amorphous SiOCN with 11 at.% H (Si40O40N18C10H14 model), reaction Si-O + NH3 → Si-NH2 + H-O of one molecule with one Si-O bond, at one 1.68 Å bond picked for a low transition state, with the attacked Si bonded to 2 O, 1 N and 1 C, and the leaving O to 2 Si at an angle of 153° to the bond by PBE0-D3(BJ) on r2SCAN+rVV10 geometries (remark: the same calculation in r2SCAN+rVV10 missed its lab check on reaction energies; the glass is a bond-switching model) => E(product) − E(empty glass) − E(free molecule) -0.44 eV
fragmentation of Co(CH3N(CH2)CH2CH2N(CH3)CH3)Cl2 into CoCl2 and CH3N(CH2)CH2CH2N(CH3)CH3 (all adsorbed) on the silicon-terminated (111) facet of CoSi2 by optB88-vdW//rev-vdW-DF2 (remark: this method puts whole depositions too far uphill) => ΔE_rxn (species adsorbed separately) -0.37 eV
the reaction SiH3N(C(CH3)(NCH(CH3)2))(CH(CH3)2)* → iPr-amd* + SiH3* on Ni/Si-terminated NiSi(111), iPr-amd: N,N'-diisopropylacetamidinate by RPBE//rev-vdW-DF2 (remark: not checked against measurements) => ΔE_rxn (species adsorbed separately) -1.39 eV
TiN(100) (clean surface), reaction Si(nPr)Cl3 → SiC3H7Cl2* + Cl* (Si(nPr)Cl3 = trichloro(propyl)silane), A = 1.16 nm² per cell by r2SCAN+rVV10 (remark: not checked against measurements) => energy of the adsorbed products relative to the separated reactants -2.60 eV